First-principles data

formula & space group & case & theory & result \\
\hline
Pd$_5$Te & C2/m, No. 12 & face: (0 0 1) & r2SCAN & surface energy of the most stable (001) termination 0.59 J m⁻²; (001) work function for the energetically most favorable termination 4.57 eV \\
stannite-type SnHgCu$_2$Se$_4$ & - & face: (0 0 1) & r²SCAN+rVV10 & surface energy of the most stable (001) termination 0.41 J m⁻² \\
reidite (ZrSiO$_4$) & - & - & r2SCAN & surface energy of the most stable (001) termination 1.146 J m⁻² \\
SnSr$_4$As$_4$ & P$\bar{4}$3n, No. 218 & - & r²SCAN+rVV10 & surface energy of the most stable (001) termination 0.592 J m⁻² \\
Th$_2$N$_2$Te & I4/mmm, No. 139 & - & r²SCAN+rVV10 & surface energy of the most stable (001) termination 0.92 J m⁻² \\
GaZn$_2$AgS$_4$ & I$\bar{4}$2m, No. 121 & - & r²SCAN+rVV10 & surface energy of the most stable (001) termination 0.733 J m⁻² \\
RuCePN & P4/nmm, No. 129 & face: (0 0 1) & r2SCAN & surface energy of the most stable (001) termination 1.08 J m⁻² \\
Al$_3$Ir & P6$_3$/mmc, No. 194 & face: (0 0 1) & r2SCAN & surface energy of the most stable (001) termination 1.39 J m⁻²; (001) work function for the energetically most favorable termination 4.46 eV \\
MgS & F$\bar{4}$3m, No. 216 & - & r²SCAN+rVV10 & surface energy of the most stable (001) termination 1.207 J m⁻² \\
TiCa$_2$O$_4$ & I4/mmm, No. 139 & - & r²SCAN+rVV10 & surface energy of the most stable (001) termination 1.246 J m⁻² \\
AgMg2AlSe4 & I-42m & - & r²SCAN+rVV10 & surface energy of the most stable (001) termination 0.606 J m⁻² \\
AlZr3N2 & P63/mmc & face: (0 0 1) & r2SCAN & surface energy of the most stable (001) termination 2.04 J m⁻²; (001) work function for the energetically most favorable termination 4.05 eV \\